| compound | space group | case | functional | result | lab value |
|---|---|---|---|---|---|
| Ba2SrTi3O9 | P3m1, no. 156 | - | PBE | elastic tensor component C13 30.72 GPa; elastic tensor component C33 202.9 GPa; elastic tensor component C44 28.82 GPa; Hill-averaged Poisson ratio 0.321; speed of sound (longitudinal, polycrystalline) 5.376 km s⁻¹; transverse sound velocity v_t of the polycrystalline aggregate 2.761 km s⁻¹ | - |
| SnSi2C3 | P3m1, no. 156 | - | PBE | elastic tensor component C13 58.69 GPa; elastic tensor component C33 430.3 GPa; elastic tensor component C44 112.2 GPa | - |
| ZrPCl | P3m1, no. 156 | - | LDA | elastic tensor component C13 8.62 GPa; elastic tensor component C33 40.65 GPa; elastic tensor component C44 9.64 GPa; Hill-averaged Poisson ratio 0.231 | - |
| ordered AlP0.25As0.75 | P3m1, no. 156 | - | PBE | elastic tensor component C13 33.56 GPa; elastic tensor component C33 147.7 GPa; elastic tensor component C44 33.02 GPa; Hill-averaged Poisson ratio 0.261; calculated Vickers hardness (empirical relation) 6.071 GPa; speed of sound (longitudinal, polycrystalline) 6.136 km s⁻¹ | - |
| LaGa2 | P6/mmm, no. 191 | on the lattice of YGa2 | PW91 | elastic tensor component C13 83.23 GPa; elastic tensor component C33 125.5 GPa; elastic tensor component C44 80.84 GPa; Hill-averaged Poisson ratio 0.254; speed of sound (longitudinal, polycrystalline) 5.226 km s⁻¹; transverse sound velocity v_t of the polycrystalline aggregate 3.002 km s⁻¹ | - |
| LaPtSb | P-6m2, no. 187 | - | PBE | elastic tensor component C13 44.04 GPa; elastic tensor component C33 98.86 GPa; elastic tensor component C44 31.62 GPa; Hill-averaged Poisson ratio 0.361; speed of sound (longitudinal, polycrystalline) 3.544 km s⁻¹; transverse sound velocity v_t of the polycrystalline aggregate 1.655 km s⁻¹ | - |
| α-mercury diiodide | P42/nmc, no. 137 | - | r2SCAN+D3(BJ) | elastic tensor component C13 10.57 GPa; elastic tensor component C33 14.79 GPa; elastic tensor component C44 6.25 GPa; Hill-averaged Poisson ratio 0.327 | Poisson's ratio = 0.328 (tetragonal, 293 K, Hill average from single-crystal constants, ultrasonic pulse) |
| ordered In0.5Ga0.5S | P63mc, no. 186 | - | PBE+D3 | elastic tensor component C13 12.98 GPa; elastic tensor component C33 60.18 GPa; elastic tensor component C44 12.66 GPa | - |